When Pb4AsSbBr2 (P2/m) is calculated with GGA-PBEsol, the ΔH_f is -0.40 eV per atom.
We ran r²SCAN on palmierite-type Ba3V2O8 (-1.5% biaxial strain in the (0001) plane) and found that its calculated minimum direct band gap is 4.389 eV. In experiments on unstrained Ba3V2O8 (rhombohedral, R-3m), the optical gap is 4.0 eV (fundamental absorption boundary, optical absorption).
We ran HSE06 on RhPd5 (P4/mmm) and found that its lowest zone-center optical phonon frequency (negative if imaginary) is 62.08 1/cm.
When LaY2Ga (#123) is calculated with WC, the calculated bandgap energy is 0.00 eV.
We ran GGA-PBEsol on SnSi3 (#187) (+1% uniaxial strain along [0001]) and found that its lowest zone-center optical phonon frequency (negative if imaginary) is 47.88 1/cm, its directionally averaged lattice thermal conductivity κ_L at room temperature is 32.26 W/m·K, its phonon thermal conductivity perpendicular to the c-axis at room temperature is 38.56 W/m·K, its lattice thermal conductivity κ_L along c at room temperature is 19.66 W/m·K and its directionally averaged lattice thermal conductivity at room temperature without isotope scattering is 35.01 W/m·K.
We ran GGA-PBEsol on InAlP2 (#25) and found that its Hill shear modulus is 37.99 GPa, its VRH Young's modulus is 97.77 GPa, its ν_VRH is 0.287, its empirically estimated Vickers hardness is 5.736 GPa and its polycrystalline P-wave velocity is 5.850 km s⁻¹.
We ran TM on HfCoNiSi3 (#160) (-1% biaxial strain in the (0001) plane) and found that its near-Fermi-level density of states (DOS, window half-width ≈ 0.2 eV) is 0.336 states/eV per atom, its energy relative to the unstrained structure is 2.686 meV atom⁻¹ and its average in-plane stress (tensile positive) is -2.715 GPa.
When Ti3Mo3Ge2Si (#189) (-2% uniaxial strain along [0001]) is calculated with GGA-PBEsol, the average volume per atom is 15.0 A^3/atom.